| Crystal | Space group | System | Method | Result |
|---|---|---|---|---|
| CuNi2Ru | P4/mmm, No. 123 | - | LDA | bulk modulus B0 264 GPa |
| In2ZnMg6 | P-62m, No. 189 | Cu incorporated on the Mg sublattice (CuMg) (12-fold site), 1 in every 18 substituted | r2SCAN | substitution energy E_sub 0.50 eV |